Relaxed structures from a DFT study of Te on Sb's site at the Sb core of the 90° Shockley partial in AlSb (F-43m)

They can include metastable forms and reference structures, such as a clean host or a free molecule. Learned potentials proposed many of the starting structures, and made any amorphous part.

The defect in the dipole's cell (Al288Sb287Te, net moment 1 μB), relaxed in r2SCAN:
576
Lattice="21.3824 -21.4636 0.0156 23.9224 21.4636 -0.0279 0 0 17.4789" pbc="T T T"
Sb 22.251 -18.341 0.028
Al 24.746 -17.436 0.026
Sb 17.07 -14.751 0.026
Sb 24.63 -14.762 0.014
Al 19.596 -13.853 0.024
Al 27.115 -13.828 0.005
Sb 11.96 -11.188 0.029
Sb 19.561 -11.171 0.015
Al 22.086 -10.279 0.009
Sb 22.121 -7.599 0.006
Al 32.083 -6.82 0.009
Al 9.374 -6.68 0.022
Al 17.091 -6.694 0.003
Al 24.645 -6.7 -0.002
Sb 32.103 -4.173 -0.005
Sb 9.282 -3.997 0.026
Al 4.177 -3.127 0.022
Al 19.787 -3.125 -0.003
Sb 20.157 -0.463 -0.007
Sb 41.555 -0.457 0.029
Al 1.245 0.453 0.035
Sb 23.029 3.128 -0.01
Sb 38.589 3.077 0.036
Sb 15.632 3.267 -0.007
Al 25.572 4.035 -0.012
Al 41.104 4.03 0.016
Al 18.129 4.091 -0.004
Sb 33.339 6.619 0.024
Sb 18.201 6.746 0.001
Sb 25.691 6.711 -0.006
Al 20.703 7.628 -0.006
Al 28.232 7.591 0
Al 35.879 7.561 0.015
Sb 20.723 10.295 0.003
Sb 28.269 10.274 0.001
Al 15.714 11.147 0.018
Al 23.229 11.193 -0.005
Al 30.804 11.162 0.015
Sb 23.186 13.867 -0.002
Sb 30.775 13.852 0.002
Al 18.158 14.743 0.016
Al 25.698 14.758 -0.004
Sb 25.585 17.435 -0.007
Al 20.518 18.338 0.011
Sb 39.428 -4.053 0.056
Al 34.588 -3.328 0.11
Te 34.32 -0.69 0.094
Sb 3.803 -0.457 0.093
Al 8.661 0.448 0.08
Al 33.318 3.905 0.063
Sb 15.679 13.807 0.055
Al 38.98 0.393 0.162
Al 15.1 0.678 0.299
Al 12.726 0.671 1.426
Sb 13.319 -3.899 2.029
Al 13.259 -6.609 2.124
Al 26.475 0.46 2.097
Sb 11.942 3.178 2.065
Al 7.067 4.084 2.148
Al 9.477 7.639 2.123
Sb 18.492 -18.327 2.217
Al 21 -17.423 2.213
Sb 20.875 -14.748 2.203
Sb 28.367 -14.721 2.173
Al 15.758 -13.892 2.211
Al 23.384 -13.855 2.197
Sb 15.751 -11.187 2.197
Sb 23.34 -11.18 2.191
Sb 30.832 -11.174 2.163
Al 18.29 -10.28 2.202
Al 25.847 -10.278 2.189
Al 33.352 -10.347 2.177
Al 10.696 -10.247 2.216
Sb 33.338 -7.703 2.175
Sb 18.33 -7.59 2.204
Sb 25.871 -7.606 2.183
Sb 10.708 -7.531 2.204
Al 20.873 -6.702 2.192
Al 28.383 -6.725 2.174
Sb 5.494 -4.003 2.215
Sb 21.007 -4.02 2.195
Sb 28.481 -4.05 2.169
Al 30.992 -3.176 2.181
Al 8.02 -3.056 2.248
Al 15.961 -3.075 2.161
Al 23.552 -3.111 2.176
Al 38.233 -3.043 2.239
Sb 31.345 -0.502 2.159
Sb 23.907 -0.444 2.159
Al 19.026 0.458 2.205
Al 42.814 0.467 2.182
Sb 4.611 3.116 2.193
Sb 19.295 3.128 2.182
Sb 26.841 3.124 2.16
Al 37.227 3.88 2.223
Al 21.808 4.037 2.178
Al 29.429 3.981 2.163
Al 14.388 4.16 2.153
Sb 37.143 6.604 2.196
Sb 21.925 6.711 2.179
Sb 29.511 6.674 2.175
Sb 14.453 6.8 2.181
Al 32.072 7.538 2.217
Al 16.965 7.625 2.185
Al 24.442 7.616 2.178
Sb 16.97 10.281 2.196
Sb 24.482 10.295 2.182
Sb 32.096 10.252 2.197
Al 19.467 11.181 2.185
Al 27.006 11.189 2.183
Sb 19.422 13.849 2.189
Sb 26.979 13.872 2.184
Al 21.918 14.752 2.184
Al 29.505 14.775 2.188
Sb 21.799 17.422 2.18
Al 24.289 18.328 2.176
Sb 23.959 21.001 2.181
Al 35.81 -6.765 2.252
Sb 35.798 -4.099 2.326
Sb 37.596 -0.464 2.27
Sb 16.524 -0.449 2.256
Al 5.104 0.462 2.26
Sb 34.588 2.974 2.269
Sb 7.707 -0.38 2.417
Al 33.92 0.367 2.521
Sb 12.77 -0.408 3.961
Al 39.091 0.423 4.24
Sb 14.504 -7.525 4.345
Sb 32.094 -4.257 4.339
Al 12.152 -3.013 4.27
Sb 27.578 -0.46 4.327
Al 30.089 0.443 4.27
Sb 15.558 3.124 4.315
Al 25.583 4.035 4.345
Al 10.742 4.129 4.277
Sb 10.726 6.782 4.296
Sb 22.259 -18.335 4.399
Al 24.755 -17.43 4.393
Sb 24.631 -14.76 4.382
Sb 17.082 -14.749 4.389
Al 19.606 -13.853 4.387
Al 27.128 -13.861 4.373
Sb 11.96 -11.196 4.394
Sb 19.569 -11.175 4.38
Sb 27.077 -11.196 4.369
Al 22.092 -10.283 4.376
Al 29.581 -10.324 4.352
Al 14.486 -10.238 4.371
Sb 29.573 -7.672 4.357
Sb 22.126 -7.606 4.371
Al 32.093 -6.888 4.358
Al 17.067 -6.662 4.385
Al 24.644 -6.701 4.366
Al 9.451 -6.559 4.393
Sb 39.474 -4.061 4.38
Sb 17.164 -3.971 4.393
Sb 24.768 -4.027 4.359
Sb 9.479 -3.824 4.398
Al 4.15 -3.139 4.39
Al 19.754 -3.106 4.375
Al 27.291 -3.13 4.351
Sb 3.794 -0.466 4.389
Sb 41.641 -0.452 4.375
Sb 20.134 -0.442 4.439
Al 15.273 0.443 4.419
Al 1.263 0.462 4.377
Al 22.695 0.463 4.372
Sb 23.04 3.13 4.358
Sb 30.673 3.076 4.376
Sb 38.609 3.09 4.393
Sb 8.249 3.255 4.362
Al 18.061 4.023 4.36
Al 41.12 4.037 4.37
Sb 33.336 6.595 4.419
Sb 18.17 6.696 4.367
Sb 25.704 6.717 4.355
Al 20.677 7.598 4.362
Al 28.244 7.608 4.353
Al 35.878 7.551 4.379
Al 13.22 7.654 4.363
Sb 13.212 10.3 4.365
Sb 20.709 10.269 4.364
Sb 28.292 10.3 4.361
Al 15.723 11.152 4.378
Al 23.216 11.177 4.367
Al 30.831 11.209 4.37
Sb 15.698 13.806 4.394
Sb 23.176 13.851 4.367
Sb 30.838 13.918 4.365
Al 18.178 14.739 4.374
Al 25.686 14.746 4.367
Sb 25.566 17.421 4.363
Al 20.558 18.338 4.371
Al 34.524 -3.309 4.54
Al 33.318 3.871 4.459
Al 8.816 0.667 4.684
Sb 34.091 -0.689 5.058
Al 11.188 0.661 5.804
Sb 31.416 -0.664 6.284
Sb 11.919 3.172 6.444
Sb 30.835 -11.176 6.537
Al 28.378 -6.751 6.543
Al 13.254 -6.607 6.549
Sb 28.454 -4.086 6.538
Sb 21.013 -4.025 6.547
Sb 13.31 -3.895 6.54
Al 30.972 -3.286 6.51
Al 23.555 -3.115 6.544
Sb 38.01 -0.481 6.488
Al 26.43 0.484 6.521
Al 42.859 0.474 6.544
Sb 19.271 3.118 6.548
Sb 26.819 3.144 6.539
Al 21.796 4.024 6.54
Al 29.388 4.029 6.528
Al 14.411 4.052 6.511
Sb 14.44 6.717 6.528
Sb 21.919 6.702 6.546
Sb 29.495 6.71 6.547
Al 9.484 7.63 6.497
Al 16.943 7.601 6.548
Al 24.44 7.603 6.541
Sb 24.478 10.282 6.549
Al 19.465 11.157 6.549
Al 27.003 11.172 6.547
Sb 19.432 13.822 6.545
Sb 26.969 13.854 6.549
Al 29.493 14.749 6.546
Sb 18.483 -18.327 6.59
Al 20.996 -17.427 6.587
Sb 20.87 -14.751 6.577
Sb 28.367 -14.715 6.573
Al 23.382 -13.861 6.571
Al 15.803 -13.843 6.57
Sb 15.771 -11.153 6.553
Sb 23.336 -11.185 6.564
Al 18.308 -10.27 6.562
Al 25.844 -10.286 6.551
Al 33.344 -10.32 6.565
Al 10.696 -10.248 6.575
Sb 33.34 -7.672 6.567
Sb 18.344 -7.588 6.554
Sb 25.863 -7.617 6.551
Sb 10.706 -7.533 6.574
Al 35.847 -6.831 6.611
Al 20.883 -6.701 6.554
Sb 5.47 -4.035 6.566
Al 38.249 -3.164 6.563
Al 7.986 -3.081 6.566
Al 15.922 -3.042 6.6
Sb 23.906 -0.45 6.551
Al 4.909 0.46 6.61
Al 18.83 0.461 6.613
Sb 4.606 3.131 6.567
Al 37.309 4.008 6.579
Al 7.074 4.09 6.576
Sb 37.2 6.695 6.565
Al 32.054 7.572 6.571
Sb 16.962 10.264 6.559
Sb 32.088 10.275 6.558
Al 21.923 14.748 6.555
Sb 21.815 17.421 6.554
Al 24.305 18.334 6.556
Sb 24.018 21.015 6.561
Sb 35.829 -4.183 6.662
Sb 7.405 -0.453 6.664
Sb 34.766 3.068 6.665
Sb 16.219 -0.369 6.766
Al 35.556 0.49 6.947
Sb 11.148 -0.437 8.324
Al 11.801 -3.043 8.633
Sb 27.741 -0.45 8.633
Al 30.336 0.454 8.551
Al 10.751 4.11 8.639
Al 27.125 -13.814 8.745
Sb 27.092 -11.152 8.739
Al 14.497 -10.266 8.742
Al 22.089 -10.277 8.748
Al 29.604 -10.281 8.721
Sb 14.536 -7.57 8.713
Sb 22.123 -7.597 8.744
Sb 29.622 -7.614 8.728
Al 32.136 -6.754 8.744
Al 17.09 -6.693 8.743
Al 24.647 -6.698 8.736
Sb 32.199 -4.08 8.734
Sb 39.481 -4.118 8.732
Sb 17.217 -4.015 8.737
Sb 24.775 -4.018 8.73
Al 19.783 -3.124 8.737
Al 27.303 -3.111 8.713
Sb 20.15 -0.461 8.734
Sb 41.682 -0.465 8.735
Al 39.168 0.438 8.669
Al 22.679 0.469 8.717
Sb 8.307 3.127 8.731
Sb 23.026 3.133 8.73
Sb 30.7 3.11 8.684
Sb 15.633 3.266 8.732
Al 25.568 4.04 8.724
Al 18.128 4.094 8.733
Sb 18.199 6.749 8.735
Sb 25.688 6.716 8.733
Sb 10.716 6.761 8.678
Al 13.223 7.608 8.712
Al 20.703 7.628 8.733
Al 28.229 7.597 8.737
Al 35.877 7.571 8.743
Sb 13.217 10.257 8.716
Sb 20.722 10.295 8.74
Sb 28.266 10.279 8.74
Al 23.23 11.189 8.737
Al 30.803 11.163 8.748
Sb 23.188 13.862 8.741
Sb 30.773 13.853 8.74
Al 18.187 14.687 8.732
Al 25.701 14.755 8.739
Sb 25.589 17.431 8.741
Al 20.556 18.317 8.74
Sb 22.26 -18.336 8.774
Al 24.754 -17.429 8.769
Sb 24.64 -14.753 8.756
Sb 17.075 -14.744 8.763
Al 19.602 -13.85 8.762
Sb 11.959 -11.18 8.766
Sb 19.563 -11.168 8.754
Al 9.373 -6.679 8.762
Sb 9.28 -3.995 8.766
Al 4.181 -3.13 8.768
Sb 3.822 -0.458 8.85
Al 8.657 0.446 8.821
Al 1.274 0.46 8.804
Sb 38.6 3.085 8.77
Al 33.315 3.94 8.783
Al 41.121 4.039 8.753
Sb 33.331 6.645 8.755
Al 15.722 11.127 8.752
Sb 15.696 13.783 8.786
Al 34.724 -3.282 8.896
Al 15.101 0.677 9.04
Sb 35.274 -0.674 9.395
Al 12.727 0.669 10.162
Sb 37.874 -0.655 10.73
Sb 13.319 -3.897 10.768
Sb 31.302 -0.5 10.802
Al 26.467 0.466 10.83
Sb 11.942 3.176 10.803
Sb 20.875 -14.747 10.944
Sb 28.366 -14.722 10.914
Al 15.756 -13.892 10.947
Al 23.386 -13.853 10.937
Sb 15.749 -11.187 10.935
Sb 23.342 -11.178 10.929
Sb 30.828 -11.179 10.902
Al 33.348 -10.359 10.912
Al 18.289 -10.281 10.94
Al 25.85 -10.275 10.926
Sb 33.335 -7.715 10.91
Sb 18.328 -7.591 10.942
Sb 25.876 -7.603 10.919
Sb 10.708 -7.528 10.943
Al 20.871 -6.702 10.93
Al 28.389 -6.72 10.907
Al 13.259 -6.606 10.864
Sb 21.004 -4.02 10.933
Sb 28.485 -4.044 10.898
Al 38.262 -3.296 10.937
Al 30.999 -3.178 10.906
Al 15.961 -3.073 10.902
Al 23.548 -3.11 10.911
Sb 23.902 -0.443 10.895
Al 19.027 0.461 10.949
Al 42.807 0.474 10.94
Sb 4.613 3.115 10.937
Sb 19.294 3.132 10.921
Sb 26.837 3.129 10.897
Al 37.19 3.888 10.939
Al 21.807 4.04 10.92
Al 29.422 3.991 10.9
Al 7.068 4.083 10.889
Al 14.389 4.157 10.891
Sb 37.136 6.61 10.925
Sb 21.924 6.715 10.922
Sb 29.508 6.682 10.913
Sb 14.454 6.796 10.92
Al 9.476 7.635 10.861
Al 16.967 7.618 10.925
Al 24.442 7.616 10.921
Sb 16.973 10.272 10.937
Sb 24.481 10.294 10.926
Sb 32.093 10.264 10.934
Al 19.47 11.172 10.929
Al 27.005 11.188 10.926
Sb 19.425 13.839 10.936
Sb 26.978 13.87 10.929
Al 21.92 14.745 10.929
Al 29.505 14.772 10.93
Sb 21.801 17.417 10.93
Al 24.291 18.327 10.923
Sb 23.951 21.001 10.939
Sb 18.495 -18.323 10.959
Al 21.006 -17.42 10.957
Al 10.696 -10.243 10.954
Al 35.832 -6.868 11.011
Sb 5.495 -4.006 10.961
Al 8.02 -3.057 10.991
Sb 16.525 -0.447 10.997
Al 5.108 0.462 11.016
Sb 34.534 3.039 11.019
Al 32.065 7.554 10.953
Sb 35.802 -4.222 11.105
Sb 7.71 -0.382 11.163
Al 33.76 0.459 11.248
Sb 12.769 -0.407 12.699
Al 12.153 -3.013 13.01
Al 30.097 0.443 12.966
Al 10.744 4.125 13.016
Sb 10.724 6.777 13.035
Sb 22.258 -18.337 13.143
Al 24.754 -17.43 13.135
Sb 17.067 -14.76 13.127
Sb 24.628 -14.761 13.123
Al 19.596 -13.862 13.126
Al 27.125 -13.864 13.113
Sb 11.961 -11.192 13.132
Sb 19.563 -11.182 13.119
Sb 27.073 -11.199 13.108
Al 22.087 -10.288 13.114
Al 29.576 -10.328 13.091
Al 14.487 -10.237 13.111
Sb 29.566 -7.675 13.093
Sb 22.123 -7.609 13.108
Sb 14.506 -7.524 13.084
Al 32.086 -6.898 13.092
Al 17.069 -6.661 13.124
Al 24.642 -6.703 13.1
Al 9.452 -6.561 13.135
Sb 32.08 -4.265 13.067
Sb 17.166 -3.97 13.132
Sb 24.766 -4.027 13.092
Sb 9.481 -3.826 13.139
Al 4.146 -3.139 13.134
Al 19.756 -3.105 13.115
Al 27.288 -3.128 13.079
Sb 3.78 -0.467 13.138
Sb 27.582 -0.456 13.054
Sb 41.492 -0.46 13.059
Al 38.901 0.446 13.064
Al 1.242 0.457 13.138
Al 22.704 0.462 13.117
Sb 15.558 3.125 13.055
Sb 23.042 3.129 13.099
Sb 30.666 3.08 13.11
Sb 38.564 3.109 13.115
Sb 8.25 3.253 13.102
Al 18.061 4.023 13.101
Al 25.585 4.032 13.089
Al 41.107 4.023 13.105
Sb 18.17 6.696 13.11
Sb 25.706 6.714 13.098
Al 13.218 7.647 13.101
Al 20.676 7.601 13.108
Al 28.246 7.604 13.099
Al 35.875 7.556 13.118
Sb 13.208 10.291 13.102
Sb 20.706 10.274 13.116
Sb 28.293 10.296 13.104
Al 15.727 11.118 13.13
Al 23.214 11.177 13.112
Al 30.831 11.208 13.114
Sb 23.172 13.853 13.117
Sb 30.84 13.917 13.108
Al 18.177 14.709 13.132
Al 25.683 14.747 13.111
Sb 25.56 17.422 13.112
Al 20.537 18.335 13.108
Sb 39.466 -4.087 13.167
Sb 20.14 -0.442 13.18
Al 15.272 0.444 13.159
Al 33.291 3.927 13.211
Sb 33.324 6.634 13.164
Sb 15.705 13.764 13.168
Al 34.506 -3.311 13.257
Al 8.82 0.665 13.426
Sb 33.989 -0.686 13.669
Al 11.192 0.662 14.546
Sb 31.367 -0.679 15.008
Al 30.95 -3.31 15.244
Sb 11.92 3.173 15.184
Al 9.482 7.625 15.235
Sb 18.46 -18.336 15.326
Al 20.98 -17.437 15.323
Sb 20.858 -14.76 15.316
Sb 28.365 -14.718 15.312
Al 23.372 -13.868 15.309
Al 15.799 -13.847 15.314
Sb 15.769 -11.157 15.292
Sb 23.327 -11.192 15.302
Sb 30.828 -11.183 15.275
Al 10.698 -10.251 15.318
Al 18.307 -10.272 15.302
Al 25.835 -10.293 15.29
Al 33.339 -10.33 15.301
Sb 33.321 -7.684 15.305
Sb 18.345 -7.59 15.293
Sb 25.851 -7.624 15.287
Sb 10.708 -7.536 15.315
Al 28.363 -6.76 15.279
Al 20.884 -6.703 15.293
Al 13.256 -6.607 15.29
Sb 28.43 -4.093 15.27
Sb 5.471 -4.036 15.306
Sb 21.018 -4.026 15.285
Sb 13.312 -3.895 15.28
Al 38.205 -3.168 15.338
Al 7.987 -3.082 15.305
Al 23.562 -3.117 15.283
Al 15.924 -3.042 15.34
Sb 23.925 -0.452 15.292
Sb 37.921 -0.489 15.333
Al 4.912 0.459 15.347
Al 26.457 0.475 15.271
Al 42.718 0.451 15.289
Sb 4.607 3.129 15.306
Sb 19.272 3.117 15.289
Sb 26.823 3.137 15.282
Al 21.798 4.022 15.281
Al 29.393 4.013 15.28
Al 37.289 4.008 15.339
Al 7.074 4.088 15.314
Al 14.412 4.054 15.251
Sb 14.439 6.718 15.27
Sb 21.92 6.701 15.287
Sb 29.499 6.698 15.292
Sb 37.195 6.695 15.304
Al 16.944 7.596 15.295
Al 24.442 7.601 15.283
Al 32.052 7.575 15.33
Sb 16.963 10.257 15.317
Sb 24.48 10.28 15.29
Sb 32.088 10.277 15.306
Al 19.46 11.168 15.302
Al 27.004 11.171 15.289
Sb 19.418 13.838 15.319
Sb 26.97 13.852 15.289
Al 29.494 14.748 15.287
Al 21.91 14.759 15.299
Sb 21.788 17.436 15.304
Al 24.282 18.34 15.296
Sb 23.922 21.014 15.289
Al 35.824 -6.834 15.354
Sb 35.784 -4.181 15.393
Sb 7.408 -0.454 15.404
Al 18.834 0.46 15.354
Sb 34.746 3.081 15.387
Sb 16.221 -0.369 15.506
Al 35.453 0.482 15.517
Sb 11.152 -0.438 17.065
Al 30.385 0.414 17.344
Al 11.803 -3.044 17.372
Sb 27.767 -0.457 17.392
Sb 30.707 3.082 17.434
Al 10.752 4.112 17.379
Sb 10.716 6.763 17.418
Sb 27.074 -11.17 17.478
Al 14.496 -10.269 17.483
Al 29.584 -10.31 17.461
Sb 29.577 -7.654 17.467
Sb 14.537 -7.573 17.452
Sb 17.221 -4.016 17.476
Sb 24.776 -4.02 17.472
Al 27.306 -3.114 17.46
Al 22.688 0.463 17.456
Sb 8.308 3.129 17.47
Al 13.222 7.613 17.452
Sb 13.214 10.263 17.457
